Computed values

| Compound | Symmetry | System | Theory | Remark | Result | experimental value |
|---|---|---|---|---|---|---|
| tetragonal Mg2SnSe4 | I-42m, no. 121 | - | r²SCAN | without LO-TO splitting | top zone-centre optical mode 278 cm-1 | - |
| orthorhombic LaIBr2 | Cmc2_1, no. 36 | +2% uniaxial strain along [100], other dimensions held | CHGNet 0.3.0+D3(BJ) (machine-learned potential) | doubtful: it relaxed to a cell whose proportions differ from the given one's by over 8% | energy relative to the unstrained structure 1.276 meV/atom; stress along the uniaxial loading direction (positive for tension) 0.613 GPa | - |
| tetragonal SnBiO2I | I4mm, no. 107 | - | rev-vdW-DF2 | without LO-TO splitting | top zone-centre optical mode 394 cm-1 | - |
| cubic Cs2Te | Fm-3m, no. 225 | - | WC | - | E_form -1.22 eV atom⁻¹ | Cs2Te (Pnma): formation enthalpy = -361.42 kJ/mol (solution calorimetry) |